Relaxed structures from a DFT study of these cases:
- an N vacancy with added S near the interface of Al2O3 on GaN(0001)
- an N vacancy near the interface of Al2O3 on GaN(0001)

They can include metastable forms and reference structures, such as a clean host or a free molecule. Learned potentials proposed many of the starting structures, and made any amorphous part.

A periodic cell (Al52Ga75H4N74O79S, charge +3), relaxed in r2SCAN:
285
Lattice="11.4785 0 0 -0.4415 11.47 0 -0.3313 -0.3754 23.6772" pbc="T T T"
N 7.855 5.492 0.041
N 0.79 10.082 0.037
N 8.731 2.458 0.108
N 2.521 3.999 0.061
N 10.945 4.782 0.108
N 6.533 0.17 0.224
N 0.33 1.684 0.176
N 4.747 6.257 0.166
N 1.68 7.057 0.245
N 6.96 8.549 0.15
N 3.902 9.358 0.18
N 10.037 7.831 0.295
N 9.147 10.891 0.278
Ga 5.149 1.479 0.656
Ga 2.151 2.19 0.675
Ga 10.469 3.007 0.746
Ga 7.344 3.737 0.661
Ga 4.301 4.464 0.729
Ga 2.539 10.622 0.722
Ga 8.292 0.732 0.835
Ga 1.217 5.238 0.774
Ga 9.57 6.003 0.784
Ga 6.55 6.749 0.76
Ga 3.477 7.57 0.801
Ga 0.336 8.354 0.819
Ga 5.663 9.826 0.806
Ga 10.959 11.335 0.778
Ga 8.677 9.088 0.871
N 5.184 1.434 2.657
N 2.111 2.191 2.656
N 10.502 2.965 2.706
N 7.396 3.724 2.67
N 4.308 4.48 2.696
N 1.229 5.255 2.729
N 9.612 6.009 2.74
N 6.535 6.781 2.724
N 3.439 7.554 2.747
N 5.651 9.85 2.749
N 2.541 10.615 2.694
N 10.952 11.371 2.727
N 8.287 0.688 2.768
N 0.355 8.323 2.763
N 8.722 9.089 2.799
Ga 3.433 0.925 3.328
Ga 0.355 1.689 3.344
Ga 5.644 3.203 3.321
Ga 2.553 3.959 3.336
Ga 4.772 6.258 3.336
Ga 3.874 9.353 3.349
Ga 6.511 0.178 3.356
Ga 8.731 2.477 3.358
Ga 10.941 4.738 3.364
Ga 7.848 5.489 3.351
Ga 1.675 7.033 3.377
Ga 10.055 7.795 3.369
Ga 6.961 8.562 3.393
Ga 0.797 10.109 3.38
Ga 9.182 10.879 3.387
N 6.521 0.177 5.305
N 3.425 0.925 5.29
N 0.348 1.687 5.306
N 8.741 2.462 5.315
N 5.646 3.216 5.283
N 2.549 3.964 5.295
N 10.935 4.738 5.319
N 7.856 5.509 5.304
N 4.773 6.275 5.289
N 1.666 7.033 5.338
N 10.052 7.8 5.32
N 6.968 8.582 5.337
N 3.872 9.359 5.301
N 0.784 10.109 5.324
N 9.186 10.875 5.337
Ga 5.183 1.443 5.939
Ga 7.406 3.733 5.946
Ga 4.316 4.493 5.915
Ga 1.22 5.226 5.937
Ga 6.538 6.79 5.943
Ga 3.458 7.567 5.9
Ga 0.324 8.334 5.941
Ga 5.637 9.87 5.949
Ga 11.387 -0.084 5.988
Ga 8.287 0.678 5.955
Ga 2.103 2.188 5.965
Ga 10.505 2.955 5.97
Ga 9.614 6.022 5.963
Ga 8.742 9.09 5.973
Ga 2.541 10.622 5.964
N -0.073 -0.104 7.943
N 8.298 0.66 7.904
N 5.176 1.441 7.882
N 2.1 2.182 7.924
N 10.522 2.941 7.929
N 7.421 3.733 7.892
N 4.319 4.505 7.862
N 1.219 5.217 7.909
N 9.624 6.02 7.916
N 6.56 6.806 7.885
N 3.466 7.569 7.85
N 0.332 8.32 7.895
N 8.771 9.084 7.923
N 5.641 9.877 7.892
N 2.532 10.61 7.914
Ga 1.685 7.036 8.301
Ga 8.742 2.439 8.538
Ga 5.644 3.222 8.501
Ga 2.585 3.953 8.533
Ga 4.795 6.287 8.481
Ga 6.985 8.61 8.518
Ga 3.879 9.359 8.525
Ga 6.519 0.199 8.55
Ga 3.43 0.911 8.579
Ga 0.351 1.658 8.629
Ga 10.906 4.731 8.572
Ga 7.861 5.516 8.559
Ga 10.071 7.786 8.605
Ga 0.788 10.073 8.617
Ga 9.197 10.872 8.586
N 5.636 3.25 10.419
N 4.859 6.3 10.404
N 6.975 8.669 10.448
N 6.499 0.272 10.491
N 3.414 0.89 10.526
N 8.73 2.434 10.468
N 2.633 3.906 10.496
N 10.844 4.696 10.547
N 7.854 5.514 10.517
N 3.901 9.417 10.461
N 9.214 10.887 10.531
N 0.344 1.643 10.621
S 1.703 7.051 10.607
N 10.029 7.769 10.563
N 0.782 10.058 10.581
Ga 7.394 3.709 11.052
Ga 4.393 4.548 11.083
Ga 1.166 4.933 11.081
Ga 6.589 6.85 11.094
Ga 8.725 9.131 11.129
Ga 5.666 9.971 11.082
Ga 8.274 0.676 11.19
Ga 5.144 1.525 11.173
Ga 2.142 2.145 11.219
Ga 10.439 2.89 11.169
Ga 3.797 7.675 11.159
Ga 2.54 10.596 11.225
Ga -0.087 -0.155 11.321
Ga 9.551 6.012 11.314
Ga 0.115 8.458 11.46
H 8.318 0.584 12.72
O 6.633 7.386 12.848
O 4.747 1.964 12.93
O 7.31 3.347 12.862
O 4.797 4.794 12.906
O 1.074 4.968 12.886
O 3.965 7.54 12.943
O 9.096 8.958 12.941
O 5.352 10.011 12.886
O 1.822 2.409 13.033
O 10.377 2.973 13.091
O -0.232 10.65 13.082
O 2.56 10.795 13.091
O 9.07 6.118 13.156
O 0.192 7.837 13.243
Al 8.179 7.662 13.709
Al 5.603 3.307 13.751
Al 0.49 3.53 13.839
Al 8.7 2.896 13.913
Al 4.077 6.067 13.941
Al 5.359 8.408 13.858
Al 0.838 6.347 13.981
Al 4.161 10.896 13.962
Al 10.558 9.195 14.177
Al 1.138 11.113 14.337
Al 2.873 2.371 14.494
O 2.46 6.191 14.733
O 8.649 1.315 14.753
O -0.277 5.203 14.867
O 6.984 8.622 14.874
O 5.536 0.497 15
O 4.128 3.595 14.977
Al 9.359 5.719 14.956
O 4.295 9.434 14.995
O 5.11 6.849 15.1
O 9.632 7.63 15.126
O 3.062 0.705 15.19
O 0.418 0.77 15.179
O 6.669 2.978 15.211
O 8.972 4.011 15.197
O 1.401 3.108 15.35
O 0.693 9.598 15.254
O 9.435 10.26 15.255
Al 10.147 0.52 15.395
Al 7.026 1.173 15.6
O 7.554 5.952 15.676
Al 7.954 9.651 15.978
Al 6.517 7.318 16.168
Al 7.451 4.225 16.292
Al 4.506 0.846 16.503
Al 2.47 6.524 16.478
Al 0.648 2.006 16.649
O 7.236 11.1 16.577
Al 4.32 3.964 16.713
Al -0.107 5.136 16.67
Al 4.101 9.183 16.684
O 10.336 1.527 16.826
O 0.758 6.644 16.783
O 2.641 8.229 16.845
Al 0.965 8.986 16.893
O 9.759 5.83 16.982
Al 9.596 7.61 17.064
O 7.956 8.28 17.115
O 6.145 1.463 17.208
O 3.796 2.367 17.26
O 5.901 4.529 17.348
O 3.19 5.21 17.403
O 5.342 8.068 17.374
O 10.74 8.902 17.449
O 0.108 3.629 17.519
O 3.988 10.773 17.477
O 8.49 3.834 17.779
Al 9.505 2.453 18.04
Al 7.117 0.375 18.093
O 1.523 1.405 18.133
O 1.54 9.821 18.467
Al 9.051 5.359 18.715
O 8.479 1.177 18.767
Al 3.269 2.304 18.946
O 9.676 7.207 19.024
Al 5.065 7.676 19.078
Al 10.274 9.332 19.121
Al 1.536 -0.04 19.191
Al 5.874 4.632 19.172
O 5.901 10.796 19.269
O -0.631 11.042 19.297
Al 0.31 3.472 19.382
O 2.142 3.671 19.396
Al 2.908 5.326 19.369
O 4.631 6.006 19.417
O 1.638 6.639 19.428
O 8.685 10.13 19.389
Al 4.092 10.653 19.375
O 10.547 2.214 19.481
O 10.688 4.953 19.49
O 3.74 8.812 19.453
O 3.387 0.596 19.609
Al 9.862 0.511 19.686
O 4.804 3.258 19.653
O 7.509 5.206 19.703
Al 1.931 8.441 19.653
Al -0.219 6.673 19.841
O 6.496 8.09 19.948
Al 7.109 9.685 19.869
O 0.095 8.508 20.094
O 1.575 -0.296 21.136
O 0.519 3.6 21.316
O 3.021 5.156 21.305
O 3.976 10.621 21.337
O 9.325 0.641 21.42
O 6.712 2.062 21.355
Al 5.223 2.931 21.512
O 5.789 4.756 21.541
O 2.027 8.628 21.479
O 3.408 2.282 21.561
O 8.939 3.854 21.578
Al 7.583 5.126 21.624
O 10.782 6.323 21.58
O 7.228 9.757 21.645
Al 3.158 0.453 21.655
O 8.011 6.91 21.735
Al 2.227 3.638 21.823
O 4.827 7.633 21.75
O 10.018 9.263 21.76
Al 0.466 9.581 21.755
Al 8.334 2.131 21.885
Al 10.592 4.515 21.881
Al 6.625 8.064 21.874
Al 4.469 5.89 21.968
Al 3.658 8.994 21.987
Al 9.616 7.528 22.138
Al 8.755 10.48 22.126
H -0.025 1.289 22.831
H 6.234 -0.231 22.878
H 1.347 6.713 22.901
N 3.086 0.505 23.647
N 5.258 2.856 23.652

A periodic cell (Al52Ga75H4N74O79S, net moment 1 μB), relaxed in r2SCAN:
285
Lattice="11.4785 0 0 -0.4415 11.47 0 -0.3313 -0.3754 23.6772" pbc="T T T"
N 7.862 5.497 0.025
N 0.795 10.088 0.027
N 8.74 2.459 0.1
N 2.526 4.006 0.067
N 10.955 4.785 0.119
N 6.965 8.555 0.141
N 6.541 0.174 0.219
N 0.337 1.689 0.174
N 4.752 6.265 0.161
N 1.687 7.062 0.242
N 3.909 9.364 0.184
N 10.046 7.835 0.283
N 9.157 10.892 0.274
Ga 5.162 1.485 0.664
Ga 2.159 2.193 0.69
Ga 7.355 3.739 0.667
Ga 4.315 4.466 0.738
Ga 2.547 10.628 0.734
Ga 8.3 0.734 0.842
Ga 10.476 3.006 0.76
Ga 1.228 5.243 0.793
Ga 9.575 6.005 0.793
Ga 6.559 6.751 0.764
Ga 3.484 7.572 0.812
Ga 0.344 8.357 0.825
Ga 5.674 9.831 0.818
Ga 10.968 11.34 0.787
Ga 8.685 9.088 0.876
N 5.187 1.445 2.652
N 2.112 2.2 2.658
N 10.501 2.971 2.708
N 7.396 3.732 2.664
N 4.311 4.489 2.697
N 1.229 5.264 2.736
N 9.61 6.017 2.739
N 6.536 6.789 2.721
N 3.44 7.564 2.749
N 2.542 10.626 2.694
N 10.952 11.378 2.727
N 8.288 0.694 2.767
N 0.354 8.332 2.76
N 8.722 9.095 2.796
N 5.653 9.859 2.752
Ga 3.434 0.938 3.331
Ga 0.354 1.7 3.347
Ga 5.642 3.215 3.325
Ga 2.554 3.972 3.34
Ga 4.77 6.269 3.34
Ga 6.509 0.189 3.359
Ga 8.725 2.486 3.361
Ga 10.937 4.749 3.366
Ga 7.841 5.499 3.354
Ga 1.674 7.046 3.381
Ga 10.053 7.804 3.372
Ga 6.957 8.571 3.398
Ga 3.873 9.364 3.353
Ga 0.797 10.12 3.383
Ga 9.179 10.887 3.389
N 6.519 0.185 5.31
N 3.427 0.932 5.294
N 0.346 1.694 5.307
N 8.735 2.469 5.319
N 5.645 3.223 5.289
N 2.55 3.972 5.299
N 10.932 4.745 5.321
N 7.853 5.515 5.31
N 4.772 6.281 5.295
N 1.666 7.042 5.342
N 10.05 7.807 5.323
N 6.965 8.589 5.342
N 3.873 9.366 5.306
N 0.783 10.117 5.327
N 9.182 10.881 5.339
Ga 5.187 1.448 5.941
Ga 7.406 3.737 5.949
Ga 4.319 4.497 5.917
Ga 1.22 5.231 5.93
Ga 6.539 6.795 5.943
Ga 3.461 7.572 5.898
Ga 0.323 8.339 5.936
Ga 11.385 -0.08 5.982
Ga 8.286 0.682 5.957
Ga 2.105 2.193 5.96
Ga 10.502 2.959 5.964
Ga 9.612 6.025 5.96
Ga 8.741 9.094 5.971
Ga 5.639 9.876 5.95
Ga 2.544 10.627 5.961
N -0.084 -0.096 7.944
N 8.286 0.67 7.915
N 5.17 1.453 7.895
N 2.095 2.19 7.928
N 10.509 2.95 7.93
N 7.41 3.742 7.906
N 4.314 4.514 7.872
N 1.211 5.227 7.911
N 9.615 6.028 7.922
N 6.552 6.818 7.894
N 3.46 7.58 7.858
N 0.324 8.33 7.899
N 8.762 9.093 7.929
N 5.636 9.891 7.904
N 2.527 10.619 7.92
Ga 1.677 7.046 8.286
Ga 8.73 2.45 8.534
Ga 5.632 3.232 8.508
Ga 2.575 3.965 8.523
Ga 4.785 6.299 8.477
Ga 6.975 8.623 8.515
Ga 3.872 9.371 8.521
Ga 6.508 0.214 8.558
Ga 3.423 0.922 8.572
Ga 0.34 1.67 8.611
Ga 10.899 4.739 8.563
Ga 7.851 5.528 8.555
Ga 10.061 7.796 8.595
Ga 0.78 10.087 8.605
Ga 9.186 10.883 8.579
N 5.623 3.255 10.445
N 4.85 6.311 10.411
N 6.478 0.288 10.52
N 3.408 0.895 10.536
N 8.718 2.445 10.478
N 2.627 3.913 10.5
N 7.842 5.522 10.528
N 6.965 8.679 10.458
N 3.892 9.424 10.472
N 9.199 10.897 10.536
N 0.328 1.647 10.617
N 10.832 4.704 10.556
S 1.696 7.051 10.615
N 10.018 7.776 10.568
N 0.775 10.066 10.583
Ga 7.387 3.716 11.052
Ga 4.383 4.562 11.082
Ga 1.156 4.931 11.073
Ga 6.58 6.862 11.085
Ga 8.721 9.137 11.118
Ga 5.657 9.979 11.082
Ga 8.267 0.682 11.19
Ga 5.118 1.539 11.196
Ga 2.123 2.148 11.185
Ga 10.433 2.895 11.157
Ga 3.788 7.681 11.16
Ga 2.531 10.6 11.214
Ga -0.097 -0.153 11.305
Ga 9.542 6.017 11.305
Ga 0.112 8.459 11.446
H 8.302 0.615 12.724
O 7.3 3.352 12.878
O 4.795 4.818 12.916
O 1.083 4.952 12.893
O 6.616 7.39 12.853
O 9.082 8.967 12.947
O 5.343 10.011 12.899
O 4.673 2.02 12.98
O 1.821 2.384 13.015
O 3.946 7.547 12.955
O 10.384 2.966 13.104
O -0.24 10.646 13.087
O 2.557 10.797 13.097
O 9.051 6.126 13.169
O 0.183 7.837 13.253
Al 8.165 7.667 13.698
Al 5.607 3.346 13.762
Al 0.52 3.492 13.823
Al 8.711 2.9 13.904
Al 5.349 8.406 13.855
Al 4.058 6.076 13.951
Al 0.826 6.336 13.968
Al 4.151 10.885 13.975
Al 10.553 9.195 14.16
Al 1.134 11.119 14.313
Al 2.95 2.363 14.417
O 2.439 6.205 14.749
O 8.65 1.327 14.768
O -0.287 5.221 14.878
O 6.978 8.623 14.881
O 5.543 0.494 14.998
O 4.137 3.632 14.993
Al 9.351 5.728 14.954
O 4.287 9.428 15.009
O 5.101 6.853 15.108
O 9.63 7.64 15.136
O 3.079 0.713 15.189
O 0.42 0.779 15.153
O 6.656 2.983 15.231
O 8.964 4.016 15.197
O 1.441 3.098 15.331
O 0.699 9.62 15.259
O 9.437 10.262 15.254
Al 10.152 0.52 15.38
Al 7.026 1.178 15.601
O 7.54 5.948 15.686
Al 7.958 9.648 15.976
Al 6.511 7.32 16.168
Al 7.453 4.224 16.305
Al 4.505 0.85 16.504
Al 2.443 6.517 16.497
Al 0.675 1.994 16.62
O 7.237 11.096 16.573
Al 4.33 3.971 16.728
Al -0.133 5.12 16.675
Al 4.09 9.175 16.697
O 10.356 1.496 16.823
O 2.618 8.229 16.848
O 0.75 6.595 16.86
Al 0.97 9.043 16.903
O 9.738 5.837 16.979
Al 9.605 7.619 17.063
O 7.959 8.281 17.117
O 6.15 1.454 17.212
O 3.814 2.371 17.276
O 5.913 4.526 17.375
O 3.208 5.222 17.41
O 5.34 8.067 17.377
O 0.079 3.594 17.494
O 10.75 8.914 17.453
O 3.99 10.773 17.475
O 8.508 3.827 17.779
Al 9.551 2.459 18.023
Al 7.137 0.377 18.091
O 1.524 1.386 18.108
O 1.552 9.841 18.472
O 8.502 1.188 18.747
Al 9.059 5.363 18.711
Al 3.308 2.32 18.972
O 9.689 7.226 19.019
Al 5.072 7.681 19.087
Al 10.273 9.322 19.137
Al 1.541 -0.026 19.197
Al 5.888 4.639 19.208
O 5.91 10.804 19.267
O -0.625 11.034 19.31
Al 0.323 3.48 19.374
O 2.147 3.676 19.356
O 10.72 4.972 19.425
Al 2.924 5.325 19.376
O 4.642 6.012 19.416
O 1.668 6.645 19.448
O 3.748 8.821 19.427
O 8.682 10.136 19.354
Al 4.098 10.661 19.378
O 10.569 2.213 19.481
O 3.397 0.604 19.601
Al 9.869 0.514 19.68
O 4.812 3.265 19.666
O 7.532 5.213 19.704
Al 1.945 8.449 19.656
Al -0.198 6.673 19.827
O 6.507 8.097 19.941
Al 7.118 9.69 19.868
O 0.116 8.505 20.084
O 1.585 -0.286 21.13
O 6.736 2.088 21.325
O 0.534 3.63 21.299
O 3.041 5.144 21.298
O 3.981 10.624 21.327
O 9.327 0.639 21.405
O 3.403 2.287 21.543
O 5.803 4.773 21.516
O 2.043 8.646 21.472
Al 5.241 2.936 21.554
O 8.965 3.86 21.568
O 10.781 6.315 21.555
O 7.242 9.764 21.635
Al 3.163 0.459 21.677
Al 7.602 5.134 21.651
O 8.023 6.922 21.721
O 4.83 7.642 21.73
O 10.023 9.267 21.726
Al 0.479 9.592 21.766
Al 8.347 2.138 21.894
Al 2.234 3.645 21.857
Al 10.609 4.516 21.922
Al 6.634 8.072 21.888
Al 4.477 5.897 21.98
Al 3.667 9.004 22.012
Al 9.628 7.529 22.137
Al 8.765 10.485 22.137
H -0.016 1.292 22.83
H 6.246 -0.231 22.875
H 1.355 6.714 22.899
N 3.094 0.511 23.641
N 5.263 2.865 23.632

A periodic cell (Al52Ga75H4N74O79S, charge +1), relaxed in r2SCAN:
285
Lattice="11.4785 0 0 -0.4415 11.47 0 -0.3313 -0.3754 23.6772" pbc="T T T"
N 7.86 5.491 0.033
N 0.794 10.082 0.035
N 8.739 2.453 0.107
N 2.525 4 0.073
N 10.954 4.779 0.124
N 6.963 8.549 0.147
N 6.54 0.168 0.225
N 0.336 1.683 0.182
N 4.749 6.259 0.167
N 1.684 7.057 0.25
N 3.906 9.359 0.188
N 10.045 7.828 0.29
N 9.155 10.886 0.28
Ga 5.16 1.478 0.665
Ga 2.158 2.188 0.691
Ga 7.354 3.733 0.668
Ga 4.313 4.46 0.74
Ga 2.546 10.623 0.734
Ga 8.3 0.728 0.844
Ga 10.475 3.001 0.761
Ga 1.225 5.237 0.794
Ga 9.574 5.998 0.794
Ga 6.558 6.745 0.765
Ga 3.482 7.567 0.813
Ga 0.342 8.351 0.827
Ga 5.672 9.825 0.818
Ga 10.966 11.334 0.788
Ga 8.683 9.081 0.877
N 5.187 1.438 2.658
N 2.112 2.195 2.663
N 10.502 2.965 2.713
N 7.397 3.725 2.671
N 4.311 4.483 2.704
N 1.229 5.258 2.741
N 9.611 6.01 2.744
N 6.536 6.784 2.725
N 2.542 10.62 2.699
N 10.953 11.372 2.731
N 8.289 0.688 2.772
N 3.44 7.558 2.754
N 0.355 8.326 2.766
N 8.722 9.089 2.8
N 5.653 9.853 2.755
Ga 3.434 0.932 3.331
Ga 0.354 1.693 3.347
Ga 5.643 3.209 3.323
Ga 2.554 3.966 3.34
Ga 4.77 6.264 3.338
Ga 6.51 0.183 3.357
Ga 8.727 2.48 3.361
Ga 10.937 4.743 3.367
Ga 7.842 5.493 3.353
Ga 1.674 7.039 3.381
Ga 10.053 7.798 3.371
Ga 6.958 8.565 3.395
Ga 3.873 9.359 3.351
Ga 0.797 10.114 3.382
Ga 9.18 10.881 3.388
N 6.52 0.179 5.31
N 3.427 0.927 5.296
N 0.348 1.688 5.31
N 8.739 2.463 5.321
N 5.646 3.218 5.289
N 2.551 3.966 5.302
N 10.934 4.739 5.324
N 7.855 5.509 5.31
N 4.774 6.277 5.295
N 1.667 7.036 5.346
N 10.052 7.801 5.324
N 6.967 8.583 5.342
N 3.873 9.361 5.306
N 0.785 10.111 5.329
N 9.185 10.875 5.341
Ga 5.188 1.442 5.937
Ga 7.408 3.731 5.943
Ga 4.32 4.492 5.913
Ga 1.222 5.225 5.93
Ga 6.541 6.789 5.939
Ga 3.463 7.567 5.896
Ga 0.325 8.334 5.934
Ga 5.641 9.87 5.945
Ga 11.388 -0.086 5.981
Ga 8.289 0.675 5.951
Ga 2.106 2.187 5.959
Ga 10.505 2.953 5.964
Ga 9.614 6.02 5.956
Ga 8.744 9.088 5.967
Ga 2.545 10.622 5.96
N -0.077 -0.102 7.944
N 8.293 0.663 7.908
N 5.173 1.447 7.889
N 2.097 2.185 7.928
N 10.516 2.943 7.931
N 7.416 3.736 7.899
N 4.316 4.509 7.867
N 1.215 5.221 7.912
N 9.619 6.023 7.918
N 6.556 6.81 7.89
N 3.463 7.574 7.855
N 0.328 8.323 7.896
N 8.767 9.087 7.925
N 5.639 9.882 7.897
N 2.53 10.614 7.918
Ga 1.681 7.041 8.285
Ga 6.513 0.205 8.546
Ga 8.734 2.444 8.529
Ga 5.637 3.228 8.497
Ga 2.58 3.958 8.522
Ga 7.854 5.521 8.549
Ga 4.789 6.293 8.473
Ga 6.979 8.616 8.509
Ga 3.875 9.366 8.517
Ga 3.426 0.918 8.571
Ga 0.345 1.664 8.614
Ga 10.9 4.734 8.56
Ga 10.065 7.791 8.592
Ga 0.785 10.08 8.603
Ga 9.19 10.877 8.574
N 5.629 3.253 10.427
N 4.854 6.304 10.405
N 6.97 8.672 10.449
N 6.49 0.277 10.5
N 3.41 0.893 10.53
N 8.722 2.441 10.469
N 2.627 3.909 10.496
N 10.838 4.699 10.547
N 7.849 5.517 10.518
N 3.896 9.42 10.465
N 9.206 10.891 10.529
N 0.337 1.646 10.619
S 1.701 7.05 10.607
N 10.024 7.772 10.561
N 0.779 10.062 10.579
Ga 7.389 3.712 11.046
Ga 4.387 4.553 11.076
Ga 1.161 4.934 11.071
Ga 6.586 6.854 11.081
Ga 8.723 9.132 11.114
Ga 5.664 9.972 11.073
Ga 8.272 0.678 11.182
Ga 5.137 1.529 11.174
Ga 2.135 2.146 11.204
Ga 10.434 2.891 11.154
Ga 3.793 7.676 11.153
Ga 2.538 10.599 11.213
Ga -0.092 -0.156 11.301
Ga 9.547 6.013 11.298
Ga 0.116 8.456 11.443
H 8.311 0.608 12.715
O 6.625 7.382 12.845
O 4.731 1.976 12.943
O 7.303 3.358 12.867
O 4.779 4.797 12.911
O 1.071 4.962 12.884
O 3.953 7.54 12.944
O 9.089 8.96 12.937
O 5.352 10.004 12.888
O 1.82 2.403 13.03
O 10.374 2.968 13.09
O -0.237 10.649 13.076
O 2.56 10.8 13.092
O 9.065 6.119 13.154
O 0.189 7.84 13.243
Al 8.174 7.661 13.695
Al 5.599 3.318 13.75
Al 0.492 3.517 13.829
Al 8.699 2.893 13.902
Al 4.059 6.07 13.943
Al 5.355 8.398 13.851
Al 0.826 6.341 13.971
Al 4.162 10.882 13.959
Al 10.554 9.196 14.159
Al 1.133 11.124 14.316
Al 2.884 2.374 14.481
O 2.442 6.199 14.741
O 8.64 1.317 14.757
O -0.289 5.205 14.865
Al 9.349 5.718 14.949
O 6.981 8.616 14.873
O 5.527 0.49 15.002
O 4.126 3.603 14.988
O 4.289 9.424 14.997
O 0.404 0.78 15.149
O 5.105 6.846 15.096
O 9.634 7.63 15.124
O 3.05 0.716 15.2
O 6.656 2.976 15.218
O 8.967 4.005 15.193
O 9.431 10.254 15.248
O 1.4 3.108 15.348
O 0.694 9.621 15.254
Al 10.137 0.513 15.381
Al 7.017 1.171 15.599
O 7.542 5.941 15.668
Al 7.953 9.642 15.975
Al 6.513 7.311 16.162
Al 7.452 4.217 16.297
Al 4.496 0.843 16.506
Al 2.442 6.511 16.493
Al 0.646 1.982 16.635
O 7.233 11.092 16.571
Al 4.329 3.964 16.723
Al -0.136 5.101 16.669
Al 4.088 9.169 16.686
O 10.336 1.48 16.831
O 0.747 6.575 16.841
O 2.611 8.226 16.838
Al 0.97 9.052 16.901
O 9.738 5.827 16.971
Al 9.608 7.609 17.059
O 7.96 8.269 17.108
O 6.143 1.451 17.209
O 3.804 2.367 17.274
O 5.911 4.522 17.365
O 3.208 5.215 17.403
O 5.336 8.059 17.369
O 10.752 8.906 17.448
O 0.055 3.581 17.504
O 3.982 10.764 17.472
O 8.5 3.822 17.777
Al 9.54 2.454 18.032
Al 7.129 0.373 18.091
O 1.512 1.38 18.11
O 1.549 9.837 18.475
Al 9.055 5.356 18.709
O 8.49 1.182 18.757
Al 3.303 2.316 18.972
O 9.687 7.216 19.012
Al 5.068 7.675 19.081
Al 10.27 9.316 19.131
Al 1.534 -0.031 19.202
Al 5.885 4.633 19.198
O 5.902 10.797 19.265
O -0.631 11.027 19.313
Al 0.315 3.471 19.382
O 2.141 3.671 19.358
O 10.711 4.963 19.438
Al 2.92 5.32 19.375
O 4.639 6.005 19.414
O 1.661 6.639 19.443
O 3.742 8.812 19.429
O 8.678 10.126 19.358
Al 4.09 10.652 19.375
O 10.56 2.204 19.49
O 3.391 0.6 19.603
Al 9.862 0.505 19.684
O 4.81 3.261 19.665
O 7.527 5.205 19.705
Al 1.939 8.442 19.657
Al -0.203 6.666 19.829
O 6.5 8.091 19.943
Al 7.111 9.686 19.87
O 0.109 8.499 20.086
O 1.58 -0.29 21.137
O 6.731 2.079 21.337
O 0.531 3.62 21.307
O 3.036 5.14 21.301
O 3.975 10.617 21.329
O 9.324 0.631 21.413
O 3.403 2.283 21.549
O 5.799 4.766 21.527
O 2.037 8.638 21.475
Al 5.238 2.932 21.552
O 8.96 3.854 21.576
Al 7.597 5.127 21.649
O 10.779 6.31 21.561
O 7.237 9.757 21.639
Al 3.161 0.454 21.676
O 8.019 6.915 21.726
O 4.827 7.636 21.738
O 10.021 9.26 21.738
Al 0.474 9.586 21.767
Al 8.344 2.13 21.896
Al 2.232 3.64 21.859
Al 10.605 4.511 21.921
Al 6.63 8.065 21.887
Al 4.473 5.891 21.983
Al 3.662 8.997 22.011
Al 9.624 7.522 22.142
Al 8.761 10.477 22.14
H -0.018 1.287 22.838
H 6.245 -0.236 22.881
H 1.352 6.708 22.907
N 3.092 0.507 23.647
N 5.261 2.859 23.644
